Simulation summary

L12 TiPd3 (space group Pm-3m), neutral O interstitial, 32-atom cell | PBEsol | density of states N(E) averaged over approximately EF ± 0.4 eV 0.360 states/eV per atom
PtSSe (space group P3m1), P substituting for Se (site 3 of 4), 1 in 12 | rev-vdW-DF2 (remark: doubtful: the average over energy may be far from the value at the Fermi level itself, and can even change the other way) | density of states N(E) averaged over approximately EF ± 0.4 eV 0.213 states/eV per atom
triclinic Pt4S4Se3Te (space group P1, #1), neutral point defect S_Se (site 3 of 3), 24-atom cell | rev-vdW-DF2 | density of states N(E) averaged over approximately EF ± 0.4 eV 0.211 states/eV per atom
rock-salt ZrN (space group Fm-3m), S substituting for N, 1 in 16 | LDA | density of states N(E) averaged over approximately EF ± 0.4 eV 0.325 states/eV per atom
monoclinic Pt2SSe2Te (space group Pm, #6), point defect Bi_Te, 1 in 4 | r2SCAN | density of states N(E) averaged over approximately EF ± 0.4 eV 0.243 states/eV per atom
rhombohedral TaMoS2Se2 (space group R3m, #160), neutral point defect Ta_Mo, 24-atom cell | PBE+D3(BJ) | density of states N(E) averaged over approximately EF ± 0.4 eV 0.463 states/eV per atom
AsP3 (space group R-3m) | r2SCAN+D3(BJ) | density of states N(E) averaged over approximately EF ± 0.4 eV 0.150 states/eV per atom | enthalpy of mixing ΔH_mix with respect to pure R-3m arsenic and R-3m phosphorus 32.63 meV per atom | Poisson's ratio (Voigt–Reuss–Hill average) 0.192
WC-type NbN (space group P-6m2, #187), under -0.8% of biaxial strain in the (0001) plane | r2SCAN | density of states N(E) averaged over approximately EF ± 0.4 eV 0.096 states/eV per atom